At the r2SCAN+rVV10 level, the enol form of acetylacetone adsorbed on the clean ZrN(100) surface (non-dissociative adsorption, θ = 0.73 nm⁻²) shows a shortest bond from adsorbate C to surface Zr of 2.43 Å, a shortest bond from adsorbate O to surface Zr of 2.14 Å, a largest change in C-O bond length on adsorption of 0.195 Å, a largest change in C-C bond length on adsorption of 0.101 Å and a largest change in O-H bond length on adsorption of -0.048 Å.